* single Au adatom on 3% biaxially tensile-strained Cu(111): RPBE (remark: the same calculation in r2SCAN+rVV10 missed its lab check on metal adatoms) ΔE_ads from the free atom (negative = exothermic) -2.464 eV
* a single Sb adatom on Au(111): r²SCAN+rVV10 (remark: not checked against measurements) ΔE_ads from the free atom (negative = exothermic) -3.330 eV
* isolated Ga adatom on Pt(100): r²SCAN+rVV10 (remark: this method missed its lab check on metal adatoms) ΔE_ads from the free atom (negative = exothermic) -5.458 eV
* a single Ta adatom on Rh(111): RPBE (remark: the same calculation in r2SCAN+rVV10 missed its lab check on metal adatoms) ΔE_ads from the free atom (negative = exothermic) -7.262 eV
* one Mo atom adsorbed on two W monolayers grown pseudomorphically on Ru(0001): PBEsol (remark: the same calculation in r2SCAN+rVV10 missed its lab check on metal adatoms; probably depends on the cell's size; the added element's arrangement is assumed) ΔE_ads from the free atom (negative = exothermic) -5.927 eV
* one Co atom adsorbed on two Cu monolayers grown pseudomorphically on Ir(111): RPBE (remark: the same calculation in r2SCAN+rVV10 missed its lab check on metal adatoms; the added element's arrangement is assumed) ΔE_ads from the free atom (negative = exothermic) -2.398 eV
* isolated Ge adatom on Al(100): RPBE (remark: not checked against measurements) ΔE_ads from the free atom (negative = exothermic) -3.775 eV
* a single Rh adatom on Pd(100): PBEsol (remark: the same calculation in r2SCAN+rVV10 missed its lab check on metal adatoms) ΔE_ads from the free atom (negative = exothermic) -5.046 eV